r2SCAN with half a core hole gives an O atom (of a hydroxyl; neighbours Zn at 2.00 Å (which has 4 O), Zn at 2.03 Å (4 O), Zn at 2.04 Å (4 O); H at 0.978 Å; 0.98 Å from the defect) at interstitial H (charge +1; as a hydroxyl; nearest metals Zn at 2.3 Å, Zn at 2.6 Å, Zn at 2.6 Å, Zn at 2.7 Å and Ga at 2.8 Å) in InGaZnO₄ with an amorphous structure (spectrum broadened by 1 eV, photon energies calibrated using the experimental ZnO peak) (remark: not checked against measurements; a learned potential made the glass) a cross section at the 1st of 2 maxima in the O K-edge NEXAFS spectrum of 1.32 Mb and an O K-edge absorption cross section at the 2nd of 2 peaks of 1.23 Mb.